DFT results

formula; symmetry; functional; remark; top zone-centre optical mode [cm⁻¹]
Al3NP2; Imm2; PBEsol+D3(BJ); without LO-TO splitting; 669
tetragonal LiZn2InSe4; I-42m, tetragonal; DFT (PBEsol); without LO-TO splitting; 387